First-principles data

third intermediate in the aqueous cleavage of the Ge-O bond of Ge(OH)2F-OGe(OH)3 (a cluster model of GeO2) by HF2⁻, 3 further explicit waters, etchant at 1 mol/L, associative path; at this point: adduct by ωB97M-V/SMD//B3LYP-D4 => Wiberg bond index of the Ge–O bond to the leaving group 0.36, IAO-derived charge of the germanium center 1.80 e, IAO charge q(O) of the leaving atom -0.80 e